First-principles data

[DFT (PBEsol)] TaGd6O12 [R-3]: formation energy from the elements = -3.43 eV per atom
[DFT (PBEsol)] PdInF6 [C2/m] (remark: doubtful: it includes the strain energy of another functional's geometry): formation energy from the elements = -1.76 eV per atom
[DFT (r2SCAN)] Pb3S2Te [P-3m1], P3m1 order with 33% unlike pairs: formation energy from the elements = -0.60 eV per atom
[SCAN] Al4B3Sb7 [Imm2] (remark: doubtful: it includes the strain energy of another functional's geometry): formation energy from the elements = 0.18 eV per atom
[SCAN] Ta2Mg4O9 [P3c1] (remark: doubtful: it includes the strain energy of another functional's geometry): formation energy from the elements = -3.13 eV per atom
[vdW-DF2] Al6N5As [R3]: formation energy from the elements = -1.23 eV per atom
[MACE-MPA-0 (machine-learned potential)] CsVAs2Se7 [C2]: formation energy from the elements = -0.39 eV per atom
[DFT (r2SCAN)] MoTiSi2C4 [P3m1] (remark: doubtful: it includes the strain energy of another functional's geometry): formation energy from the elements = -0.08 eV per atom
[WC] Li7Nb [Fm-3m]: formation energy from the elements = 0.44 eV per atom
[hybrid DFT (HSE06)] PtPd7Zr4Mg4 [Cm]: formation energy from the elements = -0.82 eV per atom
[DFT (PBEsol)] SnNi2Pd [P4/mmm]: formation energy from the elements = -0.30 eV per atom
[vdW-DF-C09] CdTaI4 [C2/m] (remark: doubtful: the cells may be in different spin or electronic states, so their differences needn't come from the stated change): formation energy from the elements = -0.63 eV per atom
[WC] NiCu2 [P-3m1]: formation energy from the elements = 0.00 eV per atom
[BLYP] Al6PtNi3Ru2 [P4/mmm] (remark: doubtful: it includes the strain energy of another functional's geometry): formation energy from the elements = -0.70 eV per atom
[r²SCAN-L] delta-SnAu [P63/mmc]: formation energy from the elements = -0.10 eV per atom [measured: formation enthalpy -31 kJ/mol (nickel arsenide structure)]
[r²SCAN+rVV10] MnCdSi [P4/nmm]: formation energy from the elements = -0.02 eV per atom
[DFT (r2SCAN)] KFr3BrCl3 [Amm2]: formation energy from the elements = -2.12 eV per atom
[MS1] C2H6I5SeTa [Cmc21] (remark: doubtful: it includes the strain energy of another functional's geometry): formation energy from the elements = -0.34 eV per atom
[PET-OMAD-S+D3(BJ) (machine-learned potential)] GaAlTe2 [Cm]: formation energy from the elements = -0.25 eV per atom
[HSE06+D3(BJ)] AlSe2 [P-3m1] (remark: doubtful: it includes the strain energy of another functional's geometry): formation energy from the elements = -0.59 eV per atom
[SOGGA] SrGeH6 [R-3m]: formation energy from the elements = -0.08 eV per atom
[DFT (r2SCAN)] Ni4TiMg [F-43m]: formation energy from the elements = -0.29 eV per atom
[PET-OMat-S (machine-learned potential)] ZnSnMgSe3 [P3m1]: formation energy from the elements = -0.65 eV per atom
[hybrid DFT (HSE06)] AuRbC2 [P4/mmm]: formation energy from the elements = 0.15 eV per atom
[DFT (r2SCAN)] NiRuPtSi3 [Pm]: formation energy from the elements = -0.51 eV per atom
[DFT (r2SCAN)] ZnHg2PbSe4 [Pm]: formation energy from the elements = -0.41 eV per atom
[PET-OMat-S (machine-learned potential)] Ta8Sb [I4/mmm]: formation energy from the elements = -0.01 eV per atom
[LAK] BaHfAs2O8 [C2/m] (remark: doubtful: it includes the strain energy of another functional's geometry): formation energy from the elements = -2.53 eV per atom
[DFT (PBEsol)] Co2Nb3TaSi4 [C2]: formation energy from the elements = -0.76 eV per atom
[DFT (LDA)] ScYAl2O6 [P-3m1]: formation energy from the elements = -3.60 eV per atom
[hybrid DFT (HSE06)] Mn3FeCo4 [P4/mmm] (remark: doubtful: it includes the strain energy of another functional's geometry): formation energy from the elements = -0.02 eV per atom
[DFT (PBEsol)] Sc3Y3P2As3Sb [Cm]: formation energy from the elements = -1.42 eV per atom